Simulation summary

Calculations on I substituting for S in Zr3SSe4Te [P3m1] (1 in 4) with r²SCAN+D3(BJ) yield a density of states N(E) averaged over approximately E$_F$ ± 0.4 eV of 0.247 states/eV per atom.
Calculations on Co2 Si2 Y1 [No. 139] with r²SCAN+rVV10 yield a density of states N(E) averaged over approximately E$_F$ ± 0.4 eV of 0.515 states/eV per atom.